Computed values

When Ag$_3$SeF$_2$ (No. 71) is calculated with r2SCAN, the ε″ (interband, 0.5 eV) is 6.6, the ε″ (interband, 0.75 eV) is 3.5, the ε″ (interband, 1 eV) is 0.89, the ε″ (interband, 1.25 eV) is 1.1, the ε″ (interband, 1.5 eV) is 1.1 and the ε″ (interband, 2 eV) is 4.9. When Ti10Al3Sb3 (P-62m) is calculated with r2SCAN, the worst-axis ρ$_{0λ}$ is 32.5 ×10⁻¹⁶ Ω m². We ran r2SCAN on ScMg$_2$Au$_3$ (No. 123) and found that its DOS(E$_F$) (with SOC) is 0.39 per eV per atom. We ran r²SCAN+rVV10 on Cs2Zn3GeAs4 (C222) and found that its real part ε$_1$ of the complex permittivity for 633 nm light is 12 and its ε$_2$ at 633 nm is 2.0. When Sc$_5$N$_4$ (No. 166) is calculated with r2SCAN, the real part ε$_1$ of the complex permittivity for 633 nm light is -0.72 and the ε$_2$ at 633 nm is 3.5. We ran r2SCAN on Ag$_4$Se$_2$F (No. 63) and found that its DOS at E$_F$ is 0.22 per eV per atom. We ran r2SCAN on Ca$_2$TiIr$_3$ (No. 194) and found that its cell volume per atom is 18.1 Å^3/atom. When Ni2In-type Zr$_2$Al is calculated with r2SCAN, the ε″ (interband, 3 eV) is 18 and the ε″ (interband, 5 eV) is 7.2. We ran r2SCAN on La2NiAg3 (Pmm2) and found that its ε″ (interband, 0.5 eV) is 54, its ε″ (interband, 0.75 eV) is 48, its ε″ (interband, 1 eV) is 37, its ε″ (interband, 1.25 eV) is 29, its ε″ (interband, 1.5 eV) is 21 and its ε″ (interband, 2 eV) is 12. When Cd4Te3S (Pmn21) is calculated with r²SCAN+rVV10, the effective electron mass in the c direction is 0.11 m0, the electron effective mass along b is 0.12 m0 and the electron m* (∥ a) is 0.12 m0. When CaLa$_5$Te$_8$ (No. 82) is calculated with r²SCAN+rVV10, the mean Ca Bader volume is 15.0 Å^3, the mean La Bader volume is 23.2 Å^3 and the mean Te Bader volume is 39.8 Å^3. We ran r2SCAN on Ca$_2$Cu$_4$SnAs$_3$ (No. 115) and found that its ε″ (interband, 3 eV) is 14 and its ε″ (interband, 5 eV) is 6.6. When Au$_6$InAl (No. 12) is calculated with r2SCAN, the principal component of the electric field gradient at the indium site is -3.20 ×10²¹ V/m², the EFG asymmetry parameter η at the In site is 0.26, the magnitude of the In quadrupole coupling constant is 59.7 MHz, the highest nuclear quadrupole resonance frequency of indium is 9.89 MHz, the principal component of the electric field gradient at the aluminum site is -3.53 ×10²¹ V/m² and the EFG asymmetry parameter η at the Al site is 0.45. When Sc$_5$HfC$_4$ (No. 12) is calculated with r2SCAN, the mean Sc Bader volume is 13.4 Å^3, the mean Hf Bader volume is 11.6 Å^3 and the mean C Bader volume is 17.8 Å^3. We ran r2SCAN on Y$_3$ScAu$_2$ (No. 26) and found that its Y 4d PDOS at E$_F$ (states/eV/Y atom) is 0.92, its Sc 3d PDOS at E$_F$ (states/eV/Sc atom) is 1.23 and its Au 5d PDOS at E$_F$ (states/eV/Au atom) is 0.074. When cotunnite-type MgH$_2$ is calculated with r2SCAN, the average electron effective mass is 0.49 m0. When C$_{11}$H$_{11}$CuNO$_7$ (No. 2) is calculated with r²SCAN+rVV10, the magnitude of the Cu quadrupole coupling constant is 82.3 MHz and the highest nuclear quadrupole resonance frequency of copper is 41.6 MHz. We ran r2SCAN on Ac₂PuN₄ (I4/mmm, #139) and found that its absorption cross section per unit volume of a small sphere in water from 400 to 700 nm is 5.4 μm²/μm³ and its absorption cross section per unit volume of a small sphere in water from 700 to 1350 nm is 3.6 μm²/μm³. When C$_{16}$H$_8$Cl$_2$N$_6$NiO$_4$ (No. 2) is calculated with r²SCAN+rVV10, the occupation n_2p per N atom is 3.2, the DOS-weighted average of E − E$_{VBM}$ over occupied N 2p states is -5.92 eV, the occupation n_1s per H atom is 0.6, the DOS-weighted average of E − E$_{VBM}$ over occupied H 1s states is -7.36 eV, the occupation n_3p per Cl atom is 5.6 and the DOS-weighted average of E − E$_{VBM}$ over occupied Cl 3p states is -2.09 eV. When TlHg₂UCl₆ (Fm-3m, #225) is calculated with r²SCAN+U, the cell volume per atom is 37.1 Å^3/atom. When SrMg3Ir2 (P6/mmm) is calculated with r2SCAN, the ε″ (interband, 0.5 eV) is 36, the ε″ (interband, 0.75 eV) is 32, the ε″ (interband, 1 eV) is 29, the ε″ (interband, 1.25 eV) is 23, the ε″ (interband, 1.5 eV) is 16 and the ε″ (interband, 2 eV) is 17. We ran r2SCAN on ZrFe$_6$Ge$_6$ (No. 191) and found that its reflectivity at 450 nm is 47 %, its reflectivity at 550 nm is 51 %, its reflectivity at 633 nm is 53 % and its reflectivity at 650 nm is 52 %. We ran r²SCAN+rVV10 on KCaBiBr$_6$ (No. 163) and found that its computed bandgap is 4.14 eV. When Fe$_4$Al (No. 87) is calculated with r2SCAN, the log-log slope of magnetic moment versus volume is 0.70 and the bulk modulus of elasticity is 151 GPa.